HfN4TiZn2 (I-4) by HSE06 => calculated band gap 3.02 eV
Al3Pt17Tm4 (P4/mmm) by r2SCAN (remark: 4f levels left out) => calculated band gap 0.00 eV
As2CaO6 (P-31m) by DD-r2SCANH with spin-orbit coupling => calculated band gap 7.40 eV
antifluorite Na2Se (Fm-3m) by HSE06 => calculated band gap 3.00 eV